Task: estimate the r2SCAN result for the (100) surface of rock-salt CaTe (space group Fm-3m).
Answer: surface energy 0.3 J m-2

Q: What does r2SCAN+D4 give for triclinic ordered GeSe0.75S0.25 (space group P-1)?
A: The formation energy is -0.2 eV/atom.

Task: estimate the r2SCAN result for trigonal lanthanum aluminum tin antimonide (La6Al14Sn20Sb19) (space group P-3m1).
Answer: D_calc 5.13 g cm⁻³, signed distance to the hull of all other phases (positive above) 36 meV atom⁻¹, cohesive energy E_c 3.57 eV/atom and DOS at E_F 0.09 per eV per atom

Task: estimate the B3LYP result for rhombohedral CaGe3Se4 (space group R3).
Answer: formation energy -0.7 eV/atom